- In4Ga2Te3Se3 (P3m1), Bi substituting for Te (site 3 of 3), 1 in 9: HSE06+D3(BJ) theoretical largest eigenvalue gap in the neighborhood of the Fermi level 0.314 eV, theoretical E_gap (HOMO-LUMO) 0.000 eV
- Li2CoCrO4 (P2/m): hybrid DFT (HSE06) theoretical largest eigenvalue gap in the neighborhood of the Fermi level 3.521 eV, theoretical E_gap (HOMO-LUMO) 3.521 eV, largest atomic spin magnetic moment 2.817 Bohr magnetons
- zinc selenite (Pnma, no. 62): RS-DDH theoretical largest eigenvalue gap in the neighborhood of the Fermi level 5.870 eV, theoretical E_gap (HOMO-LUMO) 5.870 eV
- tausonite (STO), substitutional arsenic impurity at the oxygen site, 1 in 24: DFT (r2SCAN) (remark: doubtful: the cell's symmetry or starting geometry may have kept it from a lower structure) theoretical largest eigenvalue gap in the neighborhood of the Fermi level 0.607 eV, theoretical E_gap (HOMO-LUMO) 0.000 eV [experiment: undoped SrTiO3 (Pm-3m): band gap = 3.2 eV (298 K)]
- ZnTa₂N₄ (I4₁/amd, no. 141), substitutional lithium impurity at the zinc site, 1 in 4: r²SCAN+D3(BJ)-ATM theoretical largest eigenvalue gap in the neighborhood of the Fermi level 0.568 eV, theoretical E_gap (HOMO-LUMO) 0.000 eV
- MgVO₃ (Cmcm, no. 63), substitutional carbon impurity at the oxygen site (4-fold site), 1 in 18: DD-r²SCANH theoretical largest eigenvalue gap in the neighborhood of the Fermi level 3.881 eV, theoretical E_gap (HOMO-LUMO) 3.881 eV, total spin magnetic moment of the cell 4 Bohr magnetons, largest atomic spin magnetic moment 0.813 Bohr magnetons
- Cd2ZnS2Se (Cm), neutral Se vacancy (site 2 of 2), 24-atom cell: B1WC theoretical largest eigenvalue gap in the neighborhood of the Fermi level 2.183 eV, theoretical E_gap (HOMO-LUMO) 2.183 eV
- delafossite cuprous aluminate (R3̄m, no. 166), substitutional silver impurity at the aluminum site, 1 in 16: HISS theoretical largest eigenvalue gap in the neighborhood of the Fermi level 2.759 eV, total spin magnetic moment of the cell 2 Bohr magnetons, largest atomic spin magnetic moment 0.859 Bohr magnetons
- ReI3 (P21/m), Mo substituting for Re (7-fold site), 1 in 6: hybrid DFT (HSE06) (remark: doubtful) theoretical largest eigenvalue gap in the neighborhood of the Fermi level 0.794 eV
- Cd₅ZnSeTe₅ (Cm, no. 8): hybrid DFT (HSE06) theoretical largest eigenvalue gap in the neighborhood of the Fermi level 1.288 eV, theoretical E_gap (HOMO-LUMO) 1.288 eV
- ordered Rb₂S₀.₅Se₀.₅ (P4/mmm, no. 123), neutral sulfur antisite on the selenium site, 48-atom cell: hybrid DFT (HSE06) theoretical largest eigenvalue gap in the neighborhood of the Fermi level 2.763 eV, theoretical E_gap (HOMO-LUMO) 2.763 eV
- AgZn2AlS4 (I-42m), Cd substituting for Zn, 1 in 8: hybrid DFT (HSE06) theoretical largest eigenvalue gap in the neighborhood of the Fermi level 2.991 eV, theoretical E_gap (HOMO-LUMO) 2.991 eV
- HfSSe, neutral vacancy on the sulfur sublattice in a sheet, 36-atom cell: hybrid DFT (HSE06) (remark: doubtful: the k-mesh, or the interpolation on it, may be too coarse) theoretical largest eigenvalue gap in the neighborhood of the Fermi level 1.510 eV
- MgMn₂SnO₆ (R3, no. 146), neutral tin antisite on the manganese site (site 1 of 2), 40-atom cell: HISS (remark: doubtful) theoretical largest eigenvalue gap in the neighborhood of the Fermi level 1.677 eV
- SbSeCl (R3̄m, no. 166): HISS theoretical largest eigenvalue gap in the neighborhood of the Fermi level 1.495 eV, theoretical E_gap (HOMO-LUMO) 1.495 eV
- Pb₇S₂Se₂Te₃ (P1̄, no. 2), neutral vacancy on the lead sublattice (next to 2 Se and 4 Te), 28-atom cell: SOGGA theoretical largest eigenvalue gap in the neighborhood of the Fermi level 0.677 eV, theoretical E_gap (HOMO-LUMO) 0.000 eV
- perovskite strontium hafnium sulfide (Pnma, no. 62), substitutional scandium impurity at the strontium site, 1 in 8: AM05 theoretical largest eigenvalue gap in the neighborhood of the Fermi level 1.425 eV, theoretical E_gap (HOMO-LUMO) 0.000 eV
- Y₇RuO₁₂ (P1̄, no. 2), far pair: r²SCANh theoretical largest eigenvalue gap in the neighborhood of the Fermi level 1.962 eV, theoretical E_gap (HOMO-LUMO) 1.962 eV, total spin magnetic moment of the cell 2 Bohr magnetons, largest atomic spin magnetic moment 0.760 Bohr magnetons
- CuCdAlS₃ (Cm, no. 8): DD-r²SCANH theoretical largest eigenvalue gap in the neighborhood of the Fermi level 2.239 eV, theoretical E_gap (HOMO-LUMO) 2.239 eV
- vanadium monoselenide (Cmcm, no. 63): PBEsol0 theoretical largest eigenvalue gap in the neighborhood of the Fermi level 3.020 eV, theoretical E_gap (HOMO-LUMO) 3.020 eV, largest atomic spin magnetic moment 2.593 Bohr magnetons
- GeSi₁₁ (R3, no. 146): GW (G0W0 from HSE06) theoretical largest eigenvalue gap in the neighborhood of the Fermi level 1.044 eV, theoretical E_gap (HOMO-LUMO) 1.044 eV
- ordered CdSe₀.₆₂₅Te₀.₃₇₅ (Pm, no. 6), neutral vacancy on the cadmium sublattice (site 4 of 8), 32-atom cell: r²SCAN+SOC theoretical largest eigenvalue gap in the neighborhood of the Fermi level 0.791 eV, theoretical E_gap (HOMO-LUMO) 0.000 eV
- In₅AlNP₅ (Cm, no. 8), neutral vacancy on the indium sublattice (site 1 of 5), 24-atom cell: r²SCANh (remark: doubtful: the moment doesn't fit the electron count, so bands are partly filled on this k-mesh) theoretical largest eigenvalue gap in the neighborhood of the Fermi level 0.581 eV, theoretical E_gap (HOMO-LUMO) 0.000 eV, total spin magnetic moment of the cell 2 Bohr magnetons, largest atomic spin magnetic moment 0.594 Bohr magnetons
- HgZnSSe (Pm, no. 6), neutral sulfur antisite on the selenium site (next to 3 Hg and 1 Zn), 32-atom cell: DFT (r2SCAN) theoretical largest eigenvalue gap in the neighborhood of the Fermi level 0.523 eV, theoretical E_gap (HOMO-LUMO) 0.523 eV